Compound  Space group  Case  Functional  Remark  Isotropic ¹⁸³W hyperfine coupling a [MHz]
zinc-blende GaAs  F-43m  interstitial W, charge +1, spin 1/2, about C3v symmetry, nucleus: W with 4 Ga at 2.57 to 2.74 Å and 6 As at 2.78 to 2.89 Å, part of the defect and with the most spin  HSE06  transition-metal guests' couplings missed their lab check; much of the isotropic part may be the PAW potential's error; the PAW potential made test molecules' isotropic parts too large; the orbital term is left out, and may be large; the isotropic part lacks core polarization; in a test radical the isotropic part was over 25% off the all-electron value  -66.3
AlN  -  W at the Al position (W$_{\mathrm{Al}}$), charge -1, spin 2, about Cs symmetry, nucleus: W with 4 N at 2.03 to 2.17 Å, part of the defect and with the most spin  DD-PBE0 on HSE06 geometries  transition-metal guests' couplings missed their lab check; sensitive to the k-mesh; much of the isotropic part may be the PAW potential's error; the PAW potential made test molecules' isotropic parts too large; the orbital term is left out, and may be large; the isotropic part lacks core polarization  -33.2
ordered Hf$_{0.5}$Zr$_{0.5}$O$_2$  Pc  W at the Hf position next to Al at the Zr position (W$_{\mathrm{Hf}}$–Al$_{\mathrm{Zr}}$), polar orthorhombic phase, Hf and Zr in alternate (001) planes, charge -1, spin 1, about C1 symmetry, nucleus: W with 7 O at 2.02 to 2.27 Å, part of the defect and with the most spin  HSE06  transition-metal guests' couplings missed their lab check; much of the isotropic part may be the PAW potential's error; the PAW potential made test molecules' isotropic parts too large; the orbital term is left out, and may be large; the isotropic part lacks core polarization; in a test radical the isotropic part was over 25% off the all-electron value  -183